First-principles data

r2SCAN run on Ca3B6O11(OH)2 [P-1] finished: ⟨q_Bader⟩(Ca) = 1.66 e, ⟨q_Bader⟩(H) = 0.61 e, ⟨q_Bader⟩(B) = 2.43 e, ⟨q_Bader⟩(O) = -1.60 e